Simulation summary

According to r2SCAN, Sc$_6$Ir$_5$Pt (Cmmm, #65) has a theoretical VBM–CBM gap of 0.0 eV.
At the HSE12s level, Cu$_5$Zn$_2$Al (I4/mmm, #139) shows a theoretical VBM–CBM gap of 0.0 eV.
At the HISS level, the Mg$_2$CdS$_2$Se (100) surface (Cmc2$_1$, #36) (film thickness 6.2 Å) shows a theoretical VBM–CBM gap of 4.1 eV.
At the HSE06 level, half-Heusler VRuSb shows a theoretical VBM–CBM gap of 1.2 eV.
According to PBEsol+DMFT, a nanosheet of CoSb$_2$F$_{12}$ (P$\bar{1}$, #2) (2 ML) has a theoretical VBM–CBM gap of 3.6 eV.
At the HSE06 level, YInIr$_2$O$_7$ (Imma, #74) shows a theoretical VBM–CBM gap of 0.0 eV.
According to PBEsol+DMFT, TaNi (P4/nmm) has a theoretical VBM–CBM gap of 0.0 eV.
According to HSE06, the PbSn$_2$S$_3$ (11$\bar{2}$0) surface (P$\bar{3}$m1, #164) (film thickness 8.2 Å) has a theoretical VBM–CBM gap of 1.4 eV.